With DFT-PBE, we obtain for CoCuIn [P3m1] a ΔH$_{f}$ of 0.41 eV per atom.